crystal & symmetry & case & theory & remark & result \\
\hline
LaPt & Cmcm & (111) single crystal, in-plane transport perpendicular to [1-10], fully diffuse surface scattering (p = 0) & r²SCAN + a Boltzmann size-effect model & not checked against measurements; its bulk resistivity comes from a calculation that missed its lab check & thin-film resistivity at 295 K (5 nm thick) 27.8 μΩ cm; thin-film resistivity at 295 K (10 nm thick) 22.1 μΩ cm; thin-film resistivity at 295 K (20 nm thick) 19.1 μΩ cm \\
Cu$_{2}$ScSi$_{2}$ & I4/mmm & orientation-averaged, single crystal, diffuse surface scattering (p = 0) & PBEsol + a Boltzmann size-effect model & not checked against measurements; its bulk resistivity comes from a calculation that missed its lab check & thin-film resistivity at 295 K (5 nm thick) 25.1 μΩ cm; thin-film resistivity at 295 K (10 nm thick) 17.7 μΩ cm; thin-film resistivity at 295 K (20 nm thick) 13.6 μΩ cm; thin-film resistivity at 295 K (50 nm thick) 11.0 μΩ cm \\
Ag2ScAl & Fm-3m & (110) top surface, current in that plane and perpendicular to [1-10], single crystal with fully diffuse surfaces & r²SCAN + a Boltzmann size-effect model & not checked against measurements; its bulk resistivity comes from a calculation that missed its lab check & thin-film resistivity at 295 K (5 nm thick) 25.1 μΩ cm; thin-film resistivity at 295 K (10 nm thick) 21.4 μΩ cm; thin-film resistivity at 295 K (20 nm thick) 19.4 μΩ cm \\
β-CuPd & - & (111) single crystal, in-plane transport perpendicular to [10-1], fully diffuse surface scattering (p = 0) & r²SCAN + a Boltzmann size-effect model & not checked against measurements; its bulk resistivity comes from a calculation that missed its lab check & thin-film resistivity at 295 K (5 nm thick) 13.6 μΩ cm; thin-film resistivity at 295 K (10 nm thick) 8.87 μΩ cm; thin-film resistivity at 295 K (20 nm thick) 6.29 μΩ cm \\
B$_{4}$Ti$_{3}$ & Immm & (110) single crystal, in-plane transport perpendicular to [1-10], fully diffuse surface scattering (p = 0) & r²SCAN + a Boltzmann size-effect model & not checked against measurements; its bulk resistivity comes from a calculation that missed its lab check & thin-film resistivity at 295 K (5 nm thick) 44.8 μΩ cm; thin-film resistivity at 295 K (10 nm thick) 32.3 μΩ cm; thin-film resistivity at 295 K (20 nm thick) 25.6 μΩ cm \\
AlCTi$_{2}$ MAX phase & P6$_{3}$/mmc & orientation-averaged, single crystal, diffuse surface scattering (p = 0) & PBEsol + a Boltzmann size-effect model & not checked against measurements; its bulk resistivity comes from a calculation that missed its lab check & thin-film resistivity at 295 K (5 nm thick) 43.6 μΩ cm; thin-film resistivity at 295 K (10 nm thick) 30.6 μΩ cm; thin-film resistivity at 295 K (20 nm thick) 23.5 μΩ cm; thin-film resistivity at 295 K (50 nm thick) 19.1 μΩ cm \\
Be$_{2}$Re & P6$_{3}$/mmc & (10-10) single crystal, in-plane transport perpendicular to [-12-10], fully diffuse surface scattering (p = 0) & r²SCAN + a Boltzmann size-effect model & not checked against measurements; its bulk resistivity comes from a calculation that missed its lab check & thin-film resistivity at 295 K (5 nm thick) 17.4 μΩ cm; thin-film resistivity at 295 K (10 nm thick) 14.4 μΩ cm; thin-film resistivity at 295 K (20 nm thick) 12.9 μΩ cm \\
L12 NbRu$_{3}$ & Pm-3m & orientation-averaged, single crystal, diffuse surface scattering (p = 0) & PBEsol + a Boltzmann size-effect model & not checked against measurements; its bulk resistivity comes from a calculation that missed its lab check & thin-film resistivity at 295 K (5 nm thick) 17.2 μΩ cm; thin-film resistivity at 295 K (10 nm thick) 14.5 μΩ cm; thin-film resistivity at 295 K (20 nm thick) 13.2 μΩ cm; thin-film resistivity at 295 K (50 nm thick) 12.4 μΩ cm \\
α-Mg & - & (11-20)-oriented single crystal, current direction [0001], completely diffuse boundary scattering at the surfaces & r²SCAN + a Boltzmann size-effect model & - & thin-film resistivity at 295 K (5 nm thick) 10.7 μΩ cm; thin-film resistivity at 295 K (10 nm thick) 7.40 μΩ cm; thin-film resistivity at 295 K (20 nm thick) 5.54 μΩ cm \\
α-Ti & - & (0001)-oriented single crystal, current direction [11-20], completely diffuse boundary scattering at the surfaces & PBEsol + a Boltzmann size-effect model & the lattice has imaginary phonons at 295 K in one or more functionals & thin-film resistivity at 295 K (5 nm thick) 61.8 μΩ cm; thin-film resistivity at 295 K (10 nm thick) 55.0 μΩ cm; thin-film resistivity at 295 K (20 nm thick) 51.8 μΩ cm \\
LiPt & P-6m2 & (10-11)-oriented single crystal, current direction [-12-10], completely diffuse boundary scattering at the surfaces & r²SCAN + a Boltzmann size-effect model & not checked against measurements; its bulk resistivity comes from a calculation that missed its lab check & thin-film resistivity at 295 K (5 nm thick) 7.71 μΩ cm; thin-film resistivity at 295 K (10 nm thick) 5.82 μΩ cm; thin-film resistivity at 295 K (20 nm thick) 4.69 μΩ cm \\
B20 AlPt & P2$_{1}$3 & orientation-averaged, single crystal, diffuse surface scattering (p = 0) & RPBE + a Boltzmann size-effect model & not checked against measurements; its bulk resistivity comes from a calculation that missed its lab check; leaves out conduction by topological surface states & thin-film resistivity at 295 K (5 nm thick) 56.7 μΩ cm; thin-film resistivity at 295 K (10 nm thick) 41.6 μΩ cm; thin-film resistivity at 295 K (20 nm thick) 33.2 μΩ cm; thin-film resistivity at 295 K (50 nm thick) 28.0 μΩ cm \\
Al$_{3}$Pt$_{2}$ & P-3m1 & (11-20)-oriented single crystal, current direction [0001], completely diffuse boundary scattering at the surfaces & r²SCAN + a Boltzmann size-effect model & not checked against measurements; its bulk resistivity comes from a calculation that missed its lab check & thin-film resistivity at 295 K (5 nm thick) 28.3 μΩ cm; thin-film resistivity at 295 K (10 nm thick) 20.4 μΩ cm; thin-film resistivity at 295 K (20 nm thick) 15.4 μΩ cm \\
Rh & Fm-3m & (110) top surface, current along [1-10], single crystal with fully diffuse surfaces & r²SCAN + a Boltzmann size-effect model & - & thin-film resistivity at 295 K (5 nm thick) 6.84 μΩ cm; thin-film resistivity at 295 K (10 nm thick) 5.67 μΩ cm; thin-film resistivity at 295 K (20 nm thick) 5.06 μΩ cm \\
LuOs$_{2}$Si$_{2}$ & I4/mmm & (111) single crystal, in-plane transport perpendicular to [1-10], fully diffuse surface scattering (p = 0) & r²SCAN + a Boltzmann size-effect model & not checked against measurements; its bulk resistivity comes from a calculation that missed its lab check & thin-film resistivity at 295 K (5 nm thick) 26.2 μΩ cm; thin-film resistivity at 295 K (10 nm thick) 22.0 μΩ cm; thin-film resistivity at 295 K (20 nm thick) 19.8 μΩ cm \\
Pd$_{2}$Si$_{2}$Y & I4/mmm & (110)-oriented single crystal, current direction [1-11], completely diffuse boundary scattering at the surfaces & r²SCAN + a Boltzmann size-effect model & not checked against measurements; its bulk resistivity comes from a calculation that missed its lab check & thin-film resistivity at 295 K (5 nm thick) 19.2 μΩ cm; thin-film resistivity at 295 K (10 nm thick) 15.5 μΩ cm; thin-film resistivity at 295 K (20 nm thick) 13.5 μΩ cm \\
PPd$_{5}$Zn & P4/mmm & (110)-oriented single crystal, current direction [1-10], completely diffuse boundary scattering at the surfaces & r²SCAN + a Boltzmann size-effect model & not checked against measurements; its bulk resistivity comes from a calculation that missed its lab check & thin-film resistivity at 295 K (5 nm thick) 36.2 μΩ cm; thin-film resistivity at 295 K (10 nm thick) 24.7 μΩ cm; thin-film resistivity at 295 K (20 nm thick) 18.6 μΩ cm \\
LiIrGa2 & Fm-3m & (001) top surface, current in that plane and perpendicular to [110], single crystal with fully diffuse surfaces & r²SCAN + a Boltzmann size-effect model & not checked against measurements; its bulk resistivity comes from a calculation that missed its lab check & thin-film resistivity at 295 K (5 nm thick) 27.0 μΩ cm; thin-film resistivity at 295 K (10 nm thick) 22.2 μΩ cm; thin-film resistivity at 295 K (20 nm thick) 19.7 μΩ cm \\
θ-TaN & P-6m2 & averaged over orientations, single crystal with fully diffuse surfaces & PBEsol + a Boltzmann size-effect model & not checked against measurements; its bulk resistivity comes from a calculation that missed its lab check & thin-film resistivity at 295 K (5 nm thick) 176 μΩ cm; thin-film resistivity at 295 K (10 nm thick) 112 μΩ cm; thin-film resistivity at 295 K (20 nm thick) 74.5 μΩ cm; thin-film resistivity at 295 K (50 nm thick) 48.2 μΩ cm \\
SnP & I4mm & averaged over orientations, single crystal with fully diffuse surfaces & r²SCAN + a Boltzmann size-effect model & not checked against measurements; its bulk resistivity comes from a calculation that missed its lab check & thin-film resistivity at 295 K (5 nm thick) 54.8 μΩ cm; thin-film resistivity at 295 K (10 nm thick) 38.6 μΩ cm; thin-film resistivity at 295 K (20 nm thick) 29.7 μΩ cm; thin-film resistivity at 295 K (50 nm thick) 24.2 μΩ cm \\
Co$_{2}$ScSi$_{2}$ & I4/mmm & (001) single crystal, in-plane transport perpendicular to [100], fully diffuse surface scattering (p = 0) & r²SCAN + a Boltzmann size-effect model & not checked against measurements; its bulk resistivity comes from a calculation that missed its lab check & thin-film resistivity at 295 K (5 nm thick) 40.0 μΩ cm; thin-film resistivity at 295 K (10 nm thick) 29.9 μΩ cm; thin-film resistivity at 295 K (20 nm thick) 24.2 μΩ cm \\
BPd$_{2}$ & Pnnm & (101)-oriented single crystal, current direction [010], completely diffuse boundary scattering at the surfaces & r²SCAN + a Boltzmann size-effect model & not checked against measurements; its bulk resistivity comes from a calculation that missed its lab check & thin-film resistivity at 295 K (5 nm thick) 16.0 μΩ cm; thin-film resistivity at 295 K (10 nm thick) 12.0 μΩ cm; thin-film resistivity at 295 K (20 nm thick) 9.87 μΩ cm \\
H-phase AlNTi$_{2}$ & - & (10-11)-oriented single crystal, current direction [-12-10], completely diffuse boundary scattering at the surfaces & r²SCAN + a Boltzmann size-effect model & not checked against measurements; its bulk resistivity comes from a calculation that missed its lab check & thin-film resistivity at 295 K (5 nm thick) 28.9 μΩ cm; thin-film resistivity at 295 K (10 nm thick) 22.5 μΩ cm; thin-film resistivity at 295 K (20 nm thick) 19.0 μΩ cm \\
RuSb & Pnma & (011)-oriented single crystal, current direction [100], completely diffuse boundary scattering at the surfaces & r²SCAN + a Boltzmann size-effect model & not checked against measurements; its bulk resistivity comes from a calculation that missed its lab check & thin-film resistivity at 295 K (5 nm thick) 118 μΩ cm; thin-film resistivity at 295 K (10 nm thick) 107 μΩ cm; thin-film resistivity at 295 K (20 nm thick) 101 μΩ cm \\
L21 AgAuZn$_{2}$ & - & (111)-oriented single crystal, current direction [10-1], completely diffuse boundary scattering at the surfaces & r²SCAN + a Boltzmann size-effect model & not checked against measurements; its bulk resistivity comes from a calculation that missed its lab check & thin-film resistivity at 295 K (5 nm thick) 15.2 μΩ cm; thin-film resistivity at 295 K (10 nm thick) 10.9 μΩ cm; thin-film resistivity at 295 K (20 nm thick) 8.58 μΩ cm \\
B$_{3}$V$_{2}$ & Cmcm & (101) single crystal, in-plane transport perpendicular to [10-1], fully diffuse surface scattering (p = 0) & r²SCAN + a Boltzmann size-effect model & not checked against measurements; its bulk resistivity comes from a calculation that missed its lab check & thin-film resistivity at 295 K (5 nm thick) 28.7 μΩ cm; thin-film resistivity at 295 K (10 nm thick) 22.9 μΩ cm; thin-film resistivity at 295 K (20 nm thick) 19.7 μΩ cm \\
TaB & Cmcm & (010) top surface, current along [001], single crystal with fully diffuse surfaces & r²SCAN + a Boltzmann size-effect model & not checked against measurements; its bulk resistivity comes from a calculation that missed its lab check & thin-film resistivity at 295 K (5 nm thick) 20.0 μΩ cm; thin-film resistivity at 295 K (10 nm thick) 14.3 μΩ cm; thin-film resistivity at 295 K (20 nm thick) 11.1 μΩ cm \\
Ga$_{3}$Lu & Pm-3m & (001)-oriented single crystal, current direction [100], completely diffuse boundary scattering at the surfaces & r²SCAN + a Boltzmann size-effect model & not checked against measurements; its bulk resistivity comes from a calculation that missed its lab check & thin-film resistivity at 295 K (5 nm thick) 21.2 μΩ cm; thin-film resistivity at 295 K (10 nm thick) 17.0 μΩ cm; thin-film resistivity at 295 K (20 nm thick) 14.7 μΩ cm \\
alpha-MoSi2 & I4/mmm & averaged over orientations, single crystal with fully diffuse surfaces & RPBE + a Boltzmann size-effect model & not checked against measurements; its bulk resistivity comes from a calculation that missed its lab check & thin-film resistivity at 295 K (5 nm thick) 69.8 μΩ cm; thin-film resistivity at 295 K (10 nm thick) 45.6 μΩ cm; thin-film resistivity at 295 K (20 nm thick) 32.1 μΩ cm; thin-film resistivity at 295 K (50 nm thick) 23.3 μΩ cm \\
C54 Si$_{2}$Ti & Fddd & averaged over crystal orientations, single-crystalline, specularity p = 0, a shortest and c longest axis & RPBE + a Boltzmann size-effect model & not checked against measurements; its bulk resistivity comes from a calculation that missed its lab check & thin-film resistivity at 295 K (5 nm thick) 24.5 μΩ cm; thin-film resistivity at 295 K (10 nm thick) 18.5 μΩ cm; thin-film resistivity at 295 K (20 nm thick) 15.3 μΩ cm; thin-film resistivity at 295 K (50 nm thick) 13.3 μΩ cm \\
gamma2′-AuCd & - & (111) single crystal, in-plane transport perpendicular to [1-10], fully diffuse surface scattering (p = 0) & r²SCAN + a Boltzmann size-effect model & not checked against measurements; its bulk resistivity comes from a calculation that missed its lab check & thin-film resistivity at 295 K (5 nm thick) 15.9 μΩ cm; thin-film resistivity at 295 K (10 nm thick) 12.2 μΩ cm; thin-film resistivity at 295 K (20 nm thick) 10.1 μΩ cm \\
B19 IrW & - & (101) single crystal, in-plane transport perpendicular to [010], fully diffuse surface scattering (p = 0) & r²SCAN + a Boltzmann size-effect model & not checked against measurements; its bulk resistivity comes from a calculation that missed its lab check & thin-film resistivity at 295 K (5 nm thick) 21.5 μΩ cm; thin-film resistivity at 295 K (10 nm thick) 16.6 μΩ cm; thin-film resistivity at 295 K (20 nm thick) 14.0 μΩ cm \\